Calculated properties

KBa2SrPOTe [Imm2, #44]
functional: Slack's formula on r2SCAN+rVV10's elastic constants
κ_L (Slack, 300 K): 2.6 W m⁻¹ K⁻¹

NbBO4 [I41/amd]
functional: Slack's formula on r2SCAN's elastic constants
κ_L (Slack, 300 K): 31.4 W m⁻¹ K⁻¹

Si5C2N4 [P31m, #157]
functional: Slack's formula on r2SCAN's elastic constants
κ_L (Slack, 300 K): 75.0 W m⁻¹ K⁻¹